Simulation summary

Calculations on a Mg–B defect pair (MgGa–BGa) in hexagonal gallium nitride (q = 0, S = 1/2, approximately C1 symmetry) with r2SCAN on HSE06 geometries yield a total boron spin population of 0.00 electrons, a total gallium spin population of -0.02 electrons, a total magnesium spin population of 0.00 electrons and a total nitrogen spin population of 1.02 electrons.